The reaction O-H* + HfCl4 → O-HfCl3* + HCl on amorphous SiO$_2$ with 4.1×10¹⁴ OH/cm² (1.45 nm² supercell, gas pressure 10 Pa) was studied in transition-state theory on r2SCAN+rVV10 (remark: this method missed its lab check on sticking probabilities; one patch of a glass that a learned potential made; the slab has a lower form), where its log10 of the site-normalized net reaction rate in s⁻¹ at 150 °C, with competing channels neglected equals 4.2, its log10 of the site-normalized net reaction rate in s⁻¹ at 250 °C, with competing channels neglected equals 4.1, its log10 of the site-normalized net reaction rate in s⁻¹ at 350 °C, with competing channels neglected equals 4.0 and its log10 of the site-normalized net reaction rate in s⁻¹ at 450 °C, with competing channels neglected equals 3.9.